First-principles data

With HSE06, we obtain for trigonal YSnSbO₆ [P321, trigonal] a computed band gap of 4.58 eV.
With r2SCAN+rVV10, we obtain for trigonal Cs₃Sn₂Br₉ [P3̄m1, trigonal] a V/N of 36.1 Å³ per atom.